DFT results

aqueous cleavage of the B-N bond of B(OH)2-NHBH2 (a cluster model of boron nitride) by HF with H3O⁺, 3 additional explicit water molecules, 1 M preassociated etchant, associative pathway / DLPNO-CCSD(T)/CBS//B3LYP-D4 plus ωB97M-V/SMD solvation (remark: this method missed its lab check; in ωB97M-V/SMD it lies below a neighboring minimum, so is no barrier from that side) / free energy of the hydrogen-transfer transition state TS2 with respect to the isolated reactants at 25 °C: 35.2 kJ/mol
aqueous-phase scission of the molybdenum–oxygen bond in MoO2(OH)-OMoO2OH (a molecular model for MoO3) by H2O2 (whose oxygen–oxygen bond stays intact), 3 additional explicit water molecules, 1 M etchant, pathway in which the metal first binds the incoming group / PBE0-D3(BJ)/SMD//B3LYP-D4 (remark: this method missed its lab check; in ωB97M-V/SMD it lies below a neighboring minimum, so is no barrier from that side; includes the metal's uptake of water; the metal may hold too few waters; forms with a further bridge, which can be much lower, were left out) / free energy of the hydrogen-transfer transition state TS2 with respect to the isolated reactants at 25 °C: 19.5 kJ/mol